Calculations on B27-titanium monoboride with RPBE (remark: not checked against measurements) yield an a-axis ρ₀λ figure of merit in the constant-mean-free-path approximation of 18.1 ×10⁻¹⁶ Ω m², a ρ₀λ product along b (constant mean free path approximation) of 6.12 ×10⁻¹⁶ Ω m², a product of bulk resistivity and electron mean free path for current along c, with constant mean free path of 15.8 ×10⁻¹⁶ Ω m² and a ρλ averaged over directions at constant λ of 10.6 ×10⁻¹⁶ Ω m².

Calculations on ZrO₂ in the tetragonal P42/nmc structure with Sc replacing 6.25% of the cations, charge-balanced by vacancies on 1.56% of the O sites (epitaxially strained to the (111) plane of the polar phase at +2% biaxial strain, in its own lowest-energy orientation, single Zr₃₀Sc₂O₆₃ SQS) with r2SCAN+rVV10 (remark: not checked against measurements; the tetragonal cell is distorted, and is tetragonal only on average) yield a ⟨ε_∞⟩ of 4.99.

With HISS, we obtain for the N_O defect in zincite (zinc(II) oxide) (total spin moment of 2 μB in the +3 charge state and 1 μB in the +2 charge state) (remark: one charge is never the lowest (negative U); such barriers missed their lab check, and real ones can be far lower) a nonradiative electron capture barrier in the Marcus approximation, charge state +3 before capture of 0.08 eV, a classical hole capture barrier at charge +2 from the configuration coordinate diagram of 0.00 eV and a ΔE_b for h⁺ capture (Marcus), initial charge state +2 of 0.00 eV.

With hybrid DFT (HSE06), we obtain for fluorine substituting for oxygen in amorphous indium zinc oxide with In:Zn = 1:1 (averaged across sites) (remark: a learned potential made the glass; not checked against measurements; some sites trap no further electrons; some of its traps are shallow in r2SCAN, and may ionise in a larger cell) a (+1/-1) transition level below the conduction band of -1.13 eV.

With r2SCAN-D4//ωB97X-D3(BJ), we obtain for the product complex of the gas-phase reaction WCl5 + Si(OCH3)(OSiH3)3 → W(OSi(OSiH3)3)Cl4 + CH3Cl (doublet; second reactant: a molecular model of a methoxy group; surface modeled: silica) (remark: not checked against measurements; strong spin-orbit coupling is left out) an enthalpy relative to the separated reactants at 298 K of -100.3 kJ/mol.

With CCSD(T)//PBE0-D3(BJ), we obtain for the gas-phase reaction SiF3(NEtMe) → SiF2(NEtMe) + F a bond dissociation enthalpy, ΔH_298 of 682.8 kJ/mol.

With B3LYP-D4/C-PCM, we obtain for the second transition state in the aqueous cleavage of the Si-N bond of Si(NHSiH3)2(OH)-NHSiH3 (a cluster model of silicon nitride) by water (helped by H2SO4) (3 further explicit waters, etchant at 1 mol/L, its parts already together, associative path; at this point: H transfer) an interatomic distance r(Si-N) for the bond to the departing group of 1.990 Å and an abs(ν_imag) of 900 cm-1.

Calculations on a Zn atom (bonded to 4 O; 2.99 Å from the defect) at interstitial H (charge +1; as a hydroxyl; nearest metals Zn at 2.3 Å, Ga at 2.4 Å, Ga at 2.8 Å, Zn at 3.0 Å and Zn at 3.1 Å) in amorphous ternary oxide containing gallium and zinc in a mole ratio of 1 to 2 with DFT (r2SCAN) (remark: not checked against measurements; a learned potential made the glass; includes a lasting rearrangement of the glass; without the cell's charged background, about 0.2 eV higher per unit of positive charge; with the core hole its sign may differ) yield an initial-state Zn 1s binding energy relative to the average for zinc in the defect-free film of 0.34 eV and a Zn 1s binding energy shift in the initial-state approximation, relative to the same atom without the defect of 0.39 eV.

With rev-vdW-DF2, we obtain for the reaction Ti(CH3CH(CH3)O)2N* + H* → Ti(CH3CH(CH3)O)N* + CH3CH(CH3)OH* on N/Ti-terminated TiN(100) (remark: this method missed its lab check; the saddle is only one stage's, and another may be higher; DFT didn't follow the whole path) an activation barrier with respect to the separately adsorbed reactants of 1.85 eV.

Calculations on interstitial Ag in beta-Si3N4 (P63/m) (net spin 0 μB at charge +1 and 1 μB at charge 0) with hybrid DFT (HSE06) (remark: such barriers missed their lab check, and real ones can be far lower) yield a nonradiative electron capture barrier in the Marcus approximation, charge state +1 before capture of 0.06 eV.

Calculations on SiH(NMe2)3 adsorbed on bare RuAl(110) (coverage 1.00 per nm², reacted: split into SiC6H18N3 (on Ru) and H (on Ru), 1 Si-H bond opened) with rev-vdW-DF2 (remark: the same calculation in r2SCAN+rVV10 missed its lab check; other products may be lower) yield an adsorption energy with surface reaction, referenced to the gas-phase molecule (exothermic negative) of -2.86 eV.

With LAK on r2SCAN geometries, we obtain for an O atom (bonded to 2 In, 1 Ga and 1 Zn; to 2 In and 1 Ga without the defect; 3.60 Å from the defect) at interstitial H (charge +1; as a hydroxyl; nearest metals Zn at 2.4 Å, In at 2.6 Å, Ga at 2.6 Å, In at 2.7 Å and In at 2.8 Å) in amorphous 10:1:1 indium-gallium-zinc oxide (remark: such values missed their lab check; a learned potential made the glass; the sign means little, as η is near 1) a ¹⁷O quadrupolar coupling constant C_Q of -3.35 MHz.

Calculations on polar orthorhombic (Pca21) HfO2 with Mg on 6.25% of the cation sites and compensating vacancies on 3.12% of the O sites (stress-free, one quasi-random Hf30Mg2O62 cell, lowest unconstrained path found for polarization reversal in 32 formula units) with DFT (PBEsol) (remark: not checked against measurements) yield a polarization switching barrier of 35.7 meV per formula unit.

With transition-state theory on HSE06-D3(BJ)//r2SCAN+rVV10, we obtain for SiCl4 adsorbed on p(2×2) asymmetric-dimer structure of clean Ge(100) (1.28 nm² surface unit cell, gas-phase pressure of 10 Pa) (remark: not checked against measurements) a lg θ_eq for molecular adsorption at 250 °C, with no reactions considered of -6.3.

With LAK on r2SCAN geometries, we obtain for a Ga atom (bonded to 4 O; 2.63 Å from the defect) at interstitial H (charge +1; as a hydroxyl; nearest metals Ga at 2.3 Å, Zn at 2.3 Å, Ga at 2.4 Å, Ga at 2.6 Å and Zn at 2.8 Å) in amorphous Ga-Zn oxide (Ga:Zn = 1:1) (remark: such values missed their lab check; a learned potential made the glass) a ⁷¹Ga NMR quadrupolar coupling parameter C_Q of -16.7 MHz.

Calculations on an In atom (bonded to 4 O and 1 H; to 5 O without the defect; 1.87 Å from the defect) at an O vacancy holding one H (charge +1; as H on metal; the missing O was bonded to 1 In, 1 Ga and 2 Zn; nearest metals Ga at 1.8 Å, Zn at 2.0 Å, In at 2.1 Å, Zn at 2.7 Å and Zn at 3.0 Å) in amorphous 5:1:6 indium-gallium-zinc oxide with DFT (r2SCAN) (remark: not checked against measurements; a learned potential made the glass; without the cell's charged background, about 0.2 eV higher per unit of positive charge; with the core hole its sign may differ) yield an initial-state In 1s binding energy relative to the average for indium in the defect-free film of 0.14 eV and an In 1s binding energy shift in the initial-state approximation, relative to the same atom without the defect of 0.49 eV.

With harmonic transition-state theory on optB88-vdW//rev-vdW-DF2, we obtain for Ti(CH₃)₂* → Ti(CH₂)(CH₃)* + H* on C49 TiSi₂(021) (Si-terminated, a < c < b setting) (remark: the same calculation in rev-vdW-DF2 missed its lab check on barriers; a bond is so stretched that an adsorbate may be little more than its pieces; the barrier may be far too high, as the path may not begin at the reactant's lowest pose) a base-10 logarithm of the forward reaction rate constant in s⁻¹ at 200 °C of 6.8, a base-10 logarithm of the forward reaction rate constant in s⁻¹ at 300 °C of 7.9 and a base-10 logarithm of the forward reaction rate constant in s⁻¹ at 400 °C of 8.7.

Calculations on the aqueous cleavage of the Si-Si bond of Si(SiH3)2(OH)-SiH3 (a cluster model of silicon) by OH⁻ (3 further explicit waters, etchant at 1 mol/L, associative path) with DLPNO-CCSD(T)/CBS//B3LYP-D4 plus ωB97M-V/SMD solvation (remark: this method missed its lab check; the change with temperature is unreliable) yield a per-bond log10 TST rate (rate in s⁻¹) for 1 M etchant at T = 80 °C of 3.5.

Calculations on the gas-phase reaction SeH(SiMe3) → Se + SiHMe3 with r2SCAN-D4//PBE0-D3(BJ) (remark: not checked against measurements) yield a ΔH_298K for the reaction of 274.0 kJ/mol.

With r2SCAN+rVV10, we obtain for tricarbonyl(2,3-dimethylbutadiene)ruthenium adsorbed on bare θ-TaN(0001), ending in Ta (non-dissociative adsorption, θ = 1.12 nm⁻²) (remark: the surface is metastable, as it has a lower form) a distortion energy of the surface on adsorption of 0.49 eV, a distortion energy of the adsorbate, E_dist,ads of 8.20 eV, an adsorbate-slab interaction energy, excluding deformation energies of -16.97 eV and a nonlocal dispersion component of E_ads of -1.17 eV.

Calculations on MoN(CO)₃* dissociation to MoN(CO)₂* + CO* on β-Mo₂N(001) (Mo/N termination) with optB88-vdW//rev-vdW-DF2 (remark: this method puts whole depositions too far uphill) yield a ΔE of reaction with adsorbates at infinite separation of -0.32 eV.

Calculations on the reaction Al-O + NH3 → Al-NH2 + H-O of one molecule with one Al-O bond in amorphous Al2O3 (at one 1.88 Å bond picked for a low transition state, with the attacked Al bonded to 5 O, and the leaving O to 3 Al at angles of 94° and 131° to the bond) with r2SCAN on r2SCAN+rVV10 geometries (remark: not checked against measurements; a learned potential made the glass; other bonds change too; the search is unsure in glasses with a metal) yield a pre-reaction complex (PRC) formation energy from the free gas molecule and the empty glass host of -0.53 eV.

With ωB97M-V//ωB97X-D3(BJ), we obtain for the gas-phase dissociative ionization e⁻ + SeEt2 → SeEt + C2H5⁺ + 2 e⁻ (remark: not checked against measurements) a 0 K thermochemical threshold energy of 10.54 eV.

Calculations on Ti at the Σ11 (113)[1-10] symmetric tilt grain boundary in bcc Mo (one solute atom per 0.99 nm²) with RPBE (remark: the same calculation in r2SCAN missed its lab check) yield a min E_seg vs. substitutional solute in bulk Mo (E_seg < 0: segregation favored) of -0.27 eV.

With DFT (r2SCAN), we obtain for a Zn atom (bonded to 4 O; 3.96 Å from the defect) at an O vacancy (charge 0; the missing O was bonded to 1 In, 1 Ga and 1 Zn; nearest metals Zn at 1.5 Å, Ga at 1.7 Å, In at 2.1 Å, Ga at 2.9 Å and Zn at 3.5 Å) in amorphous In-Ga-Zn oxide (In:Ga:Zn = 2:1:1) (remark: such values missed their lab check; a learned potential made the glass) a nuclear quadrupole coupling constant C_Q of ⁶⁷Zn of -22.5 MHz and an EFG asymmetry parameter η of 0.43.

Calculations on Al₄Ca (I4/mmm, No. 139) (exactly stoichiometric) with RPBE + transition-state theory with r2SCAN vibrations (remark: the same calculation in r2SCAN missed its lab check on diffusion in compounds; a lower path may exist) yield an E_a of Al net-transport diffusivity (not tracer) at 300 °C, ⊥ c of 0.69 eV, a log10 D of Al (D in cm²/s, net transport, not tracer) at 100 °C, perpendicular to the c axis of -12.6, a log10 D of Al (D in cm²/s, net transport, not tracer) at 300 °C, perpendicular to the c axis of -9.4 and a log10 D of Al (D in cm²/s, net transport, not tracer) at 400 °C, perpendicular to the c axis of -8.4.

Calculations on the solid phase of Mn(CO)₅Br (molecular solid, space group: Pnma, formula units per primitive cell: 4) with rev-vdW-DF2 (remark: this method missed its lab check on differences between like compounds) yield a zero-point energy change on sublimation of -2.8 kJ/mol.

Calculations on the intrinsic stacking fault on (111) in AlAs (F-43m) with HSE06 on r2SCAN geometries yield a planar fault energy of 23.5 mJ/m².

With DFT (r2SCAN), we obtain for an O atom (bonded to 2 Ga and 1 Zn; 3.22 Å from the defect) at interstitial H (charge -1; as a hydroxyl; nearest metals Ga at 2.4 Å, Zn at 2.6 Å, Ga at 2.6 Å, In at 2.7 Å and In at 2.9 Å) in amorphous InGaZnO4 (cooled at 3 K/ps) (remark: not checked against measurements; a learned potential made the glass; metals trap two of the electrons, and in HSE06 such forms are almost never as stable as charge +1; includes a lasting rearrangement of the glass; without the cell's charged background, about 0.2 eV higher per unit of positive charge; with the core hole its sign may differ) an initial-state O 1s binding energy relative to the average for oxygen in the defect-free film of 0.26 eV and an O 1s binding energy shift in the initial-state approximation, relative to the same atom without the defect of -0.01 eV.

With ωB97M-V//ωB97X-D3(BJ), we obtain for the electron-impact fragmentation of CF₃COOH gas into the anion CF₃⁻ and the cation HOCO⁺ (parent molecule: trifluoroacetic acid) (remark: not checked against measurements) a 0 K thermochemical threshold energy of 10.05 eV.

With RPBE//r2SCAN+rVV10, we obtain for the ligand transfer F* + BCl3 → Cl* + BFCl2, which hands Cl to a top Hf atom (originally bonded to 5 F and 3 O) on fluorinated (1̄11)-oriented slab of monoclinic HfO₂ with 18.3 × 10¹⁴ fluorine atoms per cm² (1.31 nm² surface cell) (remark: r2SCAN+rVV10 missed its lab check on barriers; a lower path may exist; a surface atom is also pulled from its site; the product has a lower form; the starting site has a lower form; the surface is metastable, as it has a lower form) an E_a,overall (largest rise from any state to a later one, incl. desorption) of 0.84 eV.

With PBE0-D3(BJ)//ωB97X-D3(BJ), we obtain for gaseous OsF3⁻ (quintet, anion of: osmium trifluoride) a triplet energy relative to the quintet (without ZPE) of 0.30 eV.